LuBS3 [C2/m] by PET-OMAD-S (machine-learned potential) → Voigt–Reuss–Hill shear modulus 43.54 GPa, modulus of elasticity (Hill average) 107.4 GPa, νH 0.233, polycrystalline longitudinal sound velocity 4.760 km/s, shear sound speed (polycrystalline) 2.808 km/s, θD from the mean sound velocity 360.6 K